Simulation summary

We ran r2SCAN + SOC on negative charge carriers (e⁻) in litharge (PbO) and found that its S (600 K, doping 1e+18 cm⁻³) is -511 uV/K, its S (600 K, doping 1e+19 cm⁻³) is -314 uV/K and its S (600 K, doping 1e+20 cm⁻³) is -136 uV/K.
We ran PBEsol + SOC on Ta2Te3 (space group #12) and found that its temperature coefficient of resistivity at 300 K is 0.35 % per K, its 77 K resistivity is 33 micro-ohm cm, its ρ_wire (8 nm, 300 K, best of three axes) is 130 micro-ohm cm, its current-weighted electron mean free path at 300 K is 3.2 nm, its τ_Drude (300 K) is 11 fs and its electronic thermal conductivity from the Wiedemann–Franz law at 300 K is 4.4 W/m·K.
We ran DFT-r2SCAN on Ca2P2S6 (space group #14) and found that its mean on-site force constant Φii of Ca is 56 N/m, its mean on-site force constant Φii of P is 398 N/m and its mean on-site force constant Φii of S is 149 N/m.
When p-type carriers in K4BeP2 (space group #166) is calculated with HSE06 + SOC, the S (300 K, doping 1e+18 cm⁻³) is 780 uV/K, the S (300 K, doping 1e+19 cm⁻³) is 582 uV/K, the S (300 K, doping 1e+20 cm⁻³) is 384 uV/K and the S (300 K, doping 1e+21 cm⁻³) is 184 uV/K.
When monoclinic Gd2MoO6 is calculated with DFT-r2SCAN, the mean linear expansion coefficient α at 100 K is 5.4 ppm/K, the mean linear expansion coefficient α at 200 K is 8.7 ppm/K, the mean linear expansion coefficient α at 300 K is 9.9 ppm/K, the mean linear expansion coefficient α at 400 K is 10.5 ppm/K, the mean linear expansion coefficient α at 500 K is 10.8 ppm/K and the mean linear expansion coefficient α at 700 K is 11.1 ppm/K.
When BaZnTi2O6 (space group #15) is calculated with DFT-r2SCAN, the frequency of the most intense IR-active phonon is 633 1/cm, the IIR of the strongest band is 2435 km/mol, the summed IR intensity ΣI_IR is 10239 km/mol and the wavenumber of the highest-lying longitudinal polar phonon is 891 1/cm.
When Sc2SnTe4 (space group #12) (at 300 K) is calculated with r2SCAN+rVV10, the phonon frequency below which 50% of the heat is carried for a grain size of 100 nm is 41 1/cm and the phonon frequency below which 90% of the heat is carried for a grain size of 100 nm is 99 1/cm.
When skippenite (Bi2TeSe2) (space group #166) is calculated with r2SCAN+rVV10, the Bi-projected mean phonon frequency is 70 1/cm, the Te-projected mean phonon frequency is 93 1/cm and the Se-projected mean phonon frequency is 118 1/cm.
When CuMg2V2O8 (space group #14) (at 600 K) is calculated with DFT-r2SCAN, the median mean free path of heat carriers is 23 nm, the v_median of heat-carrying phonons is 3.7 km/s and the median lifetime of the phonons responsible for heat conduction is 4.8 ps.
We ran r2SCAN+rVV10 and r2SCAN on Sr4OBr6 (space group #186) and found that its 11 component of the elastic stiffness tensor in Voigt notation is 60.1 GPa, its 12 component of the elastic stiffness tensor in Voigt notation is 27.5 GPa, its 13 component of the elastic stiffness tensor in Voigt notation is 23.5 GPa, its 33 component of the elastic stiffness tensor in Voigt notation is 54.8 GPa and its 44 component of the elastic stiffness tensor in Voigt notation is 14.1 GPa.
We ran DFT-r2SCAN on K2HAsO4·6H2O (space group #9) (remark: signs depend on the cell's orientation) and found that its second-order nonlinear coefficient d13 is -0.36 pm/V, its second-order nonlinear coefficient d31 is -0.34 pm/V, its second-order nonlinear coefficient d32 is -0.28 pm/V, its second-order nonlinear coefficient d11 is -0.17 pm/V, its second-order nonlinear coefficient d33 is -0.05 pm/V and its second-order nonlinear coefficient d12 is 0.04 pm/V.
We ran DFT-r2SCAN on BaYAgO3 (space group #11) (at 300 K) and found that its median mean free path of heat carriers is 28 nm, its v_median of heat-carrying phonons is 2.0 km/s and its median lifetime of the phonons responsible for heat conduction is 14 ps.